Computed values

We ran LDA on Sn4SiGe5 (No. 44) (under biaxial strain of -3% in the (010) plane) and found that its D(E) averaged from about 0.2 eV below to about 0.2 eV above EF is 0.107 states/eV per atom, its strain-induced change in total energy is 15.62 meV per atom and its mean in-plane stress σ∥ (positive = tensile) is -3.111 GPa.